We ran DFT (r2SCAN) on wz-ZnO:Li,Al with 16.7% Li and 16.7% Al as percentages of all cation sites (0 GPa, Zn₃₂Li₈Al₈O₄₈ quasirandom supercell, single configuration) (remark: not checked against measurements) and found that its square of the thickness-mode electromechanical coupling factor k_t is 9.2 %.

When wz-ZnO:Li,Y with 16.7% Li and 16.7% Y as percentages of all cation sites (0 GPa, Zn₃₂Li₈Y₈O₄₈ quasirandom supercell, single configuration) is calculated with hybrid DFT (HSE06) (remark: not checked against measurements), the square of the thickness-mode electromechanical coupling factor k_t is 12.4 %.

When wurtzite AlN with 41.7% Y on the cation sublattice (0 GPa, Al₂₈Y₂₀N₄₈ quasirandom supercell, single configuration) is calculated with DFT (PBEsol) (remark: the same calculation in r2SCAN+rVV10 missed its lab check), the square of the thickness-mode electromechanical coupling factor k_t is 19.5 %.

When wurtzite Zn0.67Mg0.33O with Zr on 4.17% of the cation sites and compensating vacancies on 4.17% of the cation sites (stress-free, one quasi-random Zn28Mg16Zr2O48 cell) is calculated with hybrid DFT (HSE06) (remark: not checked against measurements), the square of the thickness-mode electromechanical coupling factor k_t is 13.7 %.

We ran DFT (LDA) on wz-GaN:Mg,Hf with 4.17% Mg and 4.17% Hf as percentages of all cation sites (0 GPa, Ga₄₄Mg₂Hf₂N₄₈ quasirandom supercell, single configuration) (remark: not checked against measurements) and found that its square of the thickness-mode electromechanical coupling factor k_t is 2.5 %.

We ran DFT (LDA) on wurtzite ZnO with 16.7% Mg on the cation sublattice (0 GPa, Zn₄₀Mg₈O₄₈ quasirandom supercell, single configuration) (remark: not checked against measurements) and found that its square of the thickness-mode electromechanical coupling factor k_t is 9.4 %.

We ran hybrid DFT (HSE06) on wz-GaN:Be,Si with 16.7% Be and 16.7% Si as percentages of all cation sites (0 GPa, Ga₃₂Be₈Si₈N₄₈ quasirandom supercell, single configuration) (remark: not checked against measurements) and found that its square of the thickness-mode electromechanical coupling factor k_t is 1.0 %.

When wurtzite AlN co-doped with 12.5% Mg and 12.5% Zr on the cation sublattice, with the dopants filling adjacent basal planes one after another (no external stress, supercell composition Al₃₆Mg₆Zr₆N₄₈) is calculated with hybrid DFT (HSE06) (remark: the same calculation in r2SCAN+rVV10 missed its lab check), the square of the thickness-mode electromechanical coupling factor k_t is 6.1 %.

When wurtzite AlN with Li on 4.17% of the cation sites and Ta on 4.17% of the cation sites (stress-free, one quasi-random Al44Li2Ta2N48 cell) is calculated with r2SCAN+rVV10 (remark: this method missed its lab check), the square of the thickness-mode electromechanical coupling factor k_t is 9.4 %.

When wurtzite ZnO with 66.7% Mg on the cation sublattice ((0001) film, ε_xx = ε_yy = +2%, single SQS cell (Mg₃₂Zn₁₆O₄₈)) is calculated with DFT (PBEsol) (remark: not checked against measurements), the square of the thickness-mode electromechanical coupling factor k_t is 39.5 %.

When wz-AlN:Mg,Zr with 8.33% Mg and 8.33% Zr as percentages of all cation sites ((0001) film, ε_xx = ε_yy = -1%, single SQS cell (Al₄₀Mg₄Zr₄N₄₈)) is calculated with r2SCAN+rVV10 (remark: this method missed its lab check), the square of the thickness-mode electromechanical coupling factor k_t is 8.3 %.

When wurtzite GaN with Sc on 41.7% of the cation sites, with the dopants filling adjacent basal planes in turn (stress-free, Ga28Sc20N48 cell) is calculated with DFT (LDA) (remark: not checked against measurements), the square of the thickness-mode electromechanical coupling factor k_t is 4.3 %.

When wz-AlN:Ca,Zr with 8.33% Ca and 8.33% Zr as percentages of all cation sites ((0001) film, ε_xx = ε_yy = -3%, single SQS cell (Al₄₀Ca₄Zr₄N₄₈)) is calculated with r2SCAN+rVV10 (remark: this method missed its lab check), the square of the thickness-mode electromechanical coupling factor k_t is 3.2 %.

We ran r2SCAN+rVV10 on wurtzite ZnO with 33.3% Mg on the cation sublattice ((0001) film, ε_xx = ε_yy = 0%, single SQS cell (Zn₃₂Mg₁₆O₄₈)) (remark: not checked against measurements) and found that its square of the thickness-mode electromechanical coupling factor k_t is 12.7 %.

We ran DFT (r2SCAN) on wz-ZnO:Na,Ga with 4.17% Na and 4.17% Ga as percentages of all cation sites (0 GPa, Zn₄₄Na₂Ga₂O₄₈ quasirandom supercell, single configuration) (remark: not checked against measurements) and found that its square of the thickness-mode electromechanical coupling factor k_t is 8.0 %.

We ran DFT (r2SCAN) on wurtzite Al₀.₇₅Sc₀.₂₅N with 8.33% B on the cation sublattice ((0001) film, ε_xx = ε_yy = +3%, single SQS cell (Al₃₂Sc₁₂B₄N₄₈)) (remark: the same calculation in r2SCAN+rVV10 missed its lab check) and found that its square of the thickness-mode electromechanical coupling factor k_t is 29.2 %.

When Ge-doped wurtzite AlN with Ge on 12.5% of cation sites and charge-compensating vacancies on 4.17% of cation sites (0 GPa, Al₄₀Ge₆N₄₈ quasirandom supercell, single configuration) is calculated with DFT (LDA) (remark: the same calculation in r2SCAN+rVV10 missed its lab check), the square of the thickness-mode electromechanical coupling factor k_t is 7.8 %.

When wurtzite GaN with Li on 4.17% of the cation sites and Nb on 4.17% of the cation sites (stress-free, one quasi-random Ga44Li2Nb2N48 cell) is calculated with DFT (LDA) (remark: not checked against measurements), the square of the thickness-mode electromechanical coupling factor k_t is 2.2 %.

We ran DFT (PBEsol) on Si-doped wurtzite AlN with Si on 6.25% of cation sites and charge-compensating vacancies on 2.08% of cation sites ((0001) film, ε_xx = ε_yy = -3%, single SQS cell (Al₄₄Si₃N₄₈)) (remark: the same calculation in r2SCAN+rVV10 missed its lab check) and found that its square of the thickness-mode electromechanical coupling factor k_t is 3.2 %.

We ran hybrid DFT (HSE06) on wurtzite-type Al₀.₇₅Sc₀.₂₅N containing 8.33 at.% substitutional phosphorus on an anion basis (0 GPa, Al₃₆Sc₁₂P₄N₄₄ quasirandom supercell, single configuration) (remark: the same calculation in r2SCAN+rVV10 missed its lab check) and found that its square of the thickness-mode electromechanical coupling factor k_t is 13.9 %.

We ran DFT (LDA) on wurtzite AlN with 8.33% B on the cation sublattice (0 GPa, Al₄₄B₄N₄₈ quasirandom supercell, single configuration) (remark: the same calculation in r2SCAN+rVV10 missed its lab check) and found that its square of the thickness-mode electromechanical coupling factor k_t is 6.9 %.

We ran DFT (PBEsol) on wurtzite AlN with Mg on 16.7% of the cation sites and Hf on 16.7% of the cation sites ((0001) film at +3% biaxial strain, one quasi-random Al32Mg8Hf8N48 cell) (remark: the same calculation in r2SCAN+rVV10 missed its lab check) and found that its square of the thickness-mode electromechanical coupling factor k_t is 43.6 %.

We ran DFT (r2SCAN) on wurtzite GaN with 16.7% In on the cation sublattice ((0001) film, ε_xx = ε_yy = 0%, single SQS cell (Ga₄₀In₈N₄₈)) (remark: not checked against measurements) and found that its square of the thickness-mode electromechanical coupling factor k_t is 1.9 %.

When Zn-substituted wurtzite GaN, 6.25% on cation sites, with 2.08% of N sites vacant to compensate (0 GPa, Ga₄₅Zn₃N₄₇ quasirandom supercell, single configuration) is calculated with DFT (PBEsol) (remark: not checked against measurements), the square of the thickness-mode electromechanical coupling factor k_t is 1.7 %.

When wurtzite Al₀.₇₅Sc₀.₂₅N with 33.3% Ga on the cation sublattice (0 GPa, Al₂₀Ga₁₆Sc₁₂N₄₈ quasirandom supercell, single configuration) is calculated with DFT (r2SCAN) (remark: the same calculation in r2SCAN+rVV10 missed its lab check), the square of the thickness-mode electromechanical coupling factor k_t is 9.8 %.

We ran DFT (r2SCAN) on wurtzite GaN with 8.33% Y on the cation sublattice ((0001) film, ε_xx = ε_yy = -1%, single SQS cell (Ga₄₄Y₄N₄₈)) (remark: not checked against measurements) and found that its square of the thickness-mode electromechanical coupling factor k_t is 2.2 %.

We ran DFT (r2SCAN) on wz-AlN:Li,Si with 2.08% Li and 4.17% Si as percentages of all cation sites (0 GPa, Al₄₅Si₂LiN₄₈ quasirandom supercell, single configuration) (remark: the same calculation in r2SCAN+rVV10 missed its lab check) and found that its square of the thickness-mode electromechanical coupling factor k_t is 6.6 %.

We ran DFT (PBEsol) on wurtzite GaN with Zn on 16.7% of the cation sites and Zr on 16.7% of the cation sites (stress-free, one quasi-random Ga32Zn8Zr8N48 cell) (remark: not checked against measurements) and found that its square of the thickness-mode electromechanical coupling factor k_t is 8.5 %.

When wurtzite Zn0.67Mg0.33O with Ti on 2.08% of the cation sites and compensating vacancies on 2.08% of the cation sites (stress-free, one quasi-random Zn30Mg16TiO48 cell) is calculated with r2SCAN+rVV10 (remark: not checked against measurements), the square of the thickness-mode electromechanical coupling factor k_t is 14.7 %.

When wurtzite AlN with B on 16.7% of the cation sites, with the dopants filling adjacent basal planes in turn (stress-free, Al40B8N48 cell) is calculated with r2SCAN+rVV10 (remark: this method missed its lab check), the square of the thickness-mode electromechanical coupling factor k_t is 7.1 %.

We ran DFT (PBEsol) on wurtzite AlN with As on 8.33% of the anion sites (stress-free, Al48N44As4 cell) (remark: the same calculation in r2SCAN+rVV10 missed its lab check) and found that its square of the thickness-mode electromechanical coupling factor k_t is 5.6 %.

We ran r2SCAN+rVV10 on wurtzite Al₀.₆₇Sc₀.₃₃N with 16.7% B on the cation sublattice ((0001) film, ε_xx = ε_yy = +1%, single SQS cell (Al₂₄Sc₁₆B₈N₄₈)) (remark: this method missed its lab check) and found that its square of the thickness-mode electromechanical coupling factor k_t is 20.1 %.